Compound  System  Method  Remark  Et − Ev (+2/+1), In₀.₅Ga₀.₅As [eV]
As on Al's site near the interface of Al2O3 on cation-terminated In0.5Ga0.5As(001)  5.8 Å into the amorphous Al2O3 from interface 1, the upper cation-terminated (001) face of In0.5Ga0.5As against Al2O3, at a site bonded to 5 O  r2SCAN  one site in one model; one charge is only metastable; the same calculation in HSE06 missed its lab check  0.25